First-principles data

Compound, Case, Theory, Remark, Result
reaction CH₃OH* → CH₃* + OH* on Mo(110) precovered with 1.7 PhEt per nm², "1.75 nm² cell, PhEt: ethylbenzene", harmonic transition-state theory on RPBE//rev-vdW-DF2, the search may have missed a lower arrangement of the layer, "common logarithm of the rate constant of the back reaction in s⁻¹ per site, at 300 °C and unit coverages -8.0; log10 of the reactive sticking coefficient at 300 °C, neglecting site blocking by the layer -12.6"
reaction HI* → H* + I* on Ir(111) precovered with 1.9 (Cp) per nm², 1.61 nm² of surface per periodic cell, harmonic transition-state theory on RPBE//rev-vdW-DF2, "the layer has a lower arrangement that the search missed; counts from the reactant's rearranged layer; the top may be too high, as its layer is in a higher form than the reactant's; the saddle is mainly another motion than the bond's breaking", "common logarithm of the rate constant of the back reaction in s⁻¹ per site, at 300 °C and unit coverages -1.3"
the reaction Ru(cymene)(chd)* + O* → Ru(cyclo[C(CH(CH3)2)CHCHC(CH2)CHCH])(chd)* + OH* on Ru(0001), "chd: 1,3-cyclohexadiene, cymene: p-cymene", harmonic transition-state theory on optB88-vdW//rev-vdW-DF2, "the same calculation in rev-vdW-DF2 missed its lab check on barriers; an adsorbate's ring lies on the surface, and has nearly left its metal", "common logarithm of the rate constant of the back reaction in s⁻¹ per site, at 300 °C and unit coverages -15.8"
reaction Rh(EtCp)(cod)* + O* → Rh(cyclo[CH2CH2CHCHCH2CHCHCH])(EtCp)* + OH* on Rh(111), "cod: 1,5-cyclooctadiene", harmonic transition-state theory on RPBE//rev-vdW-DF2, "an adsorbate's ring lies on the surface, and has nearly left its metal", "common logarithm of the rate constant of the back reaction in s⁻¹ per site, at 300 °C and unit coverages -1.2"